Calculated properties

| Compound | Symmetry | System | Theory | Energy difference ΔE with respect to the unstrained lattice [meV per atom] | τ [GPa] |
|---|---|---|---|---|---|
| CdMgSe2 | P3m1 | +3.6% shear strain between [11-20] and [1-100] | PET-OMat-S+D3(BJ) (machine-learned potential) | 1.489 | 0.488 |